Simulation summary

formula & symmetry & method & E$_g$ (r2SCAN+SOC) [eV] & topologically nontrivial band gap (r2SCAN) [eV] \\
\hline
PbGeSe$_2$ & R$\bar{3}$m, no. 166 & r²SCAN with spin-orbit coupling & 0.00 & 0.00 \\